Computed values

We ran BEEF-vdW on tetragonal GaCoZr<sub>4</sub> (space group P4/mcc) and found that its electronic DOS in a window of about ±0.4 eV centered on the Fermi energy is 1.291 states/eV per atom.
We ran HISS on an Au-for-Pd substitution (4-fold site) in tetragonal Pd<sub>3</sub>MgCa<sub>2</sub>As<sub>4</sub> (space group P-4m2) (1 of 12 replaced) and found that its electronic DOS in a window of about ±0.4 eV centered on the Fermi energy is 0.278 states/eV per atom.
When a Ta-for-Nb substitution (15-fold site) in rhombohedral Zn<sub>7</sub>Nb<sub>6</sub> (space group R-3m) (1 of 24 replaced) is calculated with HSE03, the electronic DOS in a window of about ±0.4 eV centered on the Fermi energy is 0.500 states/eV per atom.
We ran r2SCAN meta-GGA on a neutral Ba interstitial in BaSrPt8B2 (space group P6/mmm) (36-atom cell) (remark: doubtful: a label or description may not fit the structure that was computed) and found that its largest displacement of a host atom is 1.347 Å.
We ran r2SCAN-L on a Mn-for-Ir substitution (site 1 of 2) in orthorhombic IrTa (space group Pmma) (1 of 12 replaced) (remark: doubtful: it includes the strain energy of another functional's geometry) and found that its ΔE<sub>sub</sub> is 1.60 eV.
We ran DFT (PBEsol) on Ga substituting for Sn in La6SnBi (space group P4/mmm) (1 in 4) and found that its ΔE<sub>sub</sub> is 1.06 eV.
When VSe2 (space group P63/mmc) is calculated with r2SCAN+D3(BJ), the electronic DOS in a window of about ±0.4 eV centered on the Fermi energy is 0.473 states/eV per atom, the spin polarisation of the electronic states near the Fermi level is 46.71 % and the maximum site-projected spin moment is 1.244 μB.
When a neutral Ba vacancy (18-fold site) in hexagonal Ga<sub>5</sub>Ba<sub>3</sub> (space group P6<sub>3</sub>/mmc) (32-atom host supercell) is calculated with HISS, the electronic DOS in a window of about ±0.4 eV centered on the Fermi energy is 0.306 states/eV per atom.
We ran PET-OMat-S (machine-learned potential) on the (010) surface plane of monoclinic CoSc<sub>2</sub>SiGe (space group C2/m) (7.9 Å thick layer) and found that its surface energy γ is 1.73 J/m^2.
When a Sb-for-Ge substitution in hexagonal Nb<sub>5</sub>BGe<sub>3</sub> (space group P6<sub>3</sub>/mcm) (8.33% Sb doping) is calculated with HSE06 hybrid DFT, the electronic DOS in a window of about ±0.4 eV centered on the Fermi energy is 0.395 states/eV per atom.
When the (101) surface plane of tetragonal Zn<sub>4</sub>Cu<sub>2</sub>La (space group I4/mmm) (8.0 Å thick layer) is calculated with MACE-MPA-0 (machine-learned potential), the surface energy γ is 1.01 J/m^2.
We ran DFT-LDA on a neutral K vacancy (6-fold site) in triclinic K<sub>2</sub>N<sub>2</sub>O<sub>5</sub> (space group P1) (54-atom host supercell) and found that its net μ<sub>spin</sub> per cell is 1 μB and its maximum site-projected spin moment is 0.106 μB.
When the (110) surface plane of monoclinic Zn<sub>2</sub>HgS<sub>3</sub> (space group P2<sub>1</sub>) (11.4 Å thick layer) is calculated with r2SCAN meta-GGA, the valence band maximum below the vacuum level is 6.20 eV.
We ran BEEF-vdW on cubic GaRh<sub>3</sub> (space group Pm-3m) (remark: doubtful: it includes the strain energy of another functional's geometry) and found that its formation energy from the elements is -0.25 eV per atom.
When tetragonal GaPd<sub>3</sub>Pt<sub>12</sub> (space group P4/mmm) is calculated with r2SCAN+SOC, the electronic DOS in a window of about ±0.4 eV centered on the Fermi energy is 1.138 states/eV per atom.
We ran PBEsol+DMFT on monoclinic palladium(II) selenite (space group P2<sub>1</sub>/m) and found that its long-time d-shell moment in the paramagnet (maximum over sites) is 0.028 μB and its max. d-shell μ<sub>inst</sub> is 0.789 μB.
We ran AM05 on a neutral Sb vacancy (site 4 of 4) in triclinic Ga<sub>3</sub>In<sub>5</sub>As<sub>4</sub>Sb<sub>4</sub> (space group P1) (32 atoms per supercell, pure elements as reference) (remark: doubtful: it includes the strain energy of another functional's geometry) and found that its formation enthalpy is 1.93 eV.
We ran r2SCAN meta-GGA on V substituting for Re (site 1 of 2) in Re3MoO12 (space group Pmmm) (1 in 6) and found that its a is 3.810 Å, its unit-cell parameter b is 5.300 Å, its cell length c is 10.60 Å, its ⟨d⟩ from the doped site to its 6 NNs is 1.875 Å and its relative change in mean atomic volume is -0.291 %.
We ran DFT (PBEsol) on tetragonal Sn<sub>3</sub>Rh<sub>4</sub>Sr<sub>2</sub>Sb (space group P-4m2) and found that its electronic DOS in a window of about ±0.4 eV centered on the Fermi energy is 0.560 states/eV per atom.
We ran HISS+SOC on the (11-20) surface plane of rhombohedral Bi<sub>2</sub>CuCs<sub>5</sub> (space group R-3m) (6.4 Å thick layer) (remark: doubtful: the gap is so narrow that the bands may be crossed or inverted) and found that its calculated minimum direct band gap is 0.134 eV.
When TiCo2Ga3 (space group Cmcm) is calculated with DFT (PBEsol), the frequency of the highest optical mode at Γ in the computed cell is 334.4 cm-1.
We ran r2SCAN meta-GGA on cubic calcium fluoride hydride (space group F-43m) and found that its threshold energy for strong absorption (10 per micrometer) is 5.536 eV, its R at 589 nm is 6.375 %, its index of refraction at 589 nm is 1.675, its extinction coefficient k at 589 nm is 0.000, its index of refraction at 193 nm is 1.725 and its extinction coefficient k at 193 nm is 0.656.
We ran PBEsol+DMFT on a (010) thin film of NiPt<sub>5</sub> (about 12 Å thick, with palladium in place of the outermost platinum) and found that its long-time d-shell moment in the paramagnet (maximum over sites) is 0.543 μB, its max. d-shell μ<sub>inst</sub> is 1.049 μB and its quasiparticle mass renormalization is 1.494.
We ran DFT-LDA on a neutral Fe antisite on the Rh site in tetragonal Al<sub>3</sub>Rh<sub>2</sub>Fe (space group P4/mmm) (24-atom host supercell) and found that its electronic DOS in a window of about ±0.4 eV centered on the Fermi energy is 0.567 states/eV per atom, its spin polarisation of the electronic states near the Fermi level is -30.11 %, its net μ<sub>spin</sub> per cell is 2.006 μB and its maximum site-projected spin moment is 1.123 μB.
When monoclinic CdCu<sub>2</sub>GeSTe<sub>3</sub> (space group Cm) is calculated with DFT (PBEsol), the minimum optical phonon frequency ω<sub>min</sub> at the Γ point (imaginary modes negative) is 44.21 cm-1.
We ran PET-OMAD-S+D3(BJ) (machine-learned potential) on the (010) surface plane of monoclinic ordered Mg<sub>0.5</sub>Cd<sub>0.5</sub>Te (space group Cm) (11.4 Å thick layer) and found that its surface energy γ is 0.52 J/m^2.
We ran MGGAC on monoclinic Ti<sub>3</sub>SrO<sub>7</sub> (space group P2<sub>1</sub>/m) and found that its CBM effective mass is 1.76 m0.
We ran BEEF-vdW on Ge3Si (space group R-3) and found that its electronic DOS in a window of about ±0.4 eV centered on the Fermi energy is 0.179 states/eV per atom.
When Ga substituting for B in CuBS2 (space group I-42d) (1 in 10) is calculated with PET-OMAD-S (machine-learned potential), the ΔE<sub>sub</sub> is -0.29 eV.
When In2Ga3P3As2 (space group Cm) is calculated with OFR2, the calculated width of the largest electronic gap close to E<sub>F</sub> is 0.367 eV and the calculated HOMO-LUMO gap is 0.367 eV.
When a neutral La-on-Tl antisite (site 1 of 2) in LaScTl2Se4 (space group P2/m) (32-atom cell, from the pure elements) is calculated with DFT-LDA (remark: doubtful: it includes the strain energy of another functional's geometry), the formation enthalpy is -1.16 eV.
We ran r2SCAN meta-GGA on the (110) surface of IrCoGe2 (space group Fm-3m) (6.3 Å film) and found that its net spin moment is 0.36 Bohr magnetons per atom.